We ran HSE06 hybrid DFT on cubic FrCsPb₂F₆ (space group Fm3̄m, no. 225) (-2.4% biaxial (111) strain at constant perpendicular cell length) and found that its average nearest-neighbour interatomic distance is 2.593 Å, its minimum distance from Pb to its nearest neighbors is 2.400 Å and its maximum first-shell Pb–neighbour separation r_max is 2.400 Å. When rhombohedral Ba₂AuAs (space group R3̄m, no. 166) (lattice parameters set to Ba₂AuP values) is calculated with r2SCAN meta-GGA, the average nearest-neighbour interatomic distance is 3.276 Å and the mean As-site bond distance (CN = 6) is 3.224 Å. When 4H-ZnS (space group P6₃mc, no. 186) (+4.5% shear deformation between [11̄00] and [112̄0]) is calculated with r2SCAN meta-GGA, the average nearest-neighbour interatomic distance is 2.326 Å, the minimum distance from Zn to its nearest neighbors is 2.326 Å and the maximum first-shell Zn–neighbour separation r_max is 2.343 Å. We ran r²SCAN+D3(BJ) on GeBiTe3 (space group R-3) (on the lattice of SiBiTe3) and found that its average nearest-neighbour interatomic distance is 2.665 Å and its mean Ge-site bond distance (CN = 4) is 2.542 Å.